## In2NP [R3m]
DFT (LDA) results
cell volume per atom: 19.8 A^3/atom

## β-BaZn2P2
PW91 results
calculated band gap E_g: 0.00 eV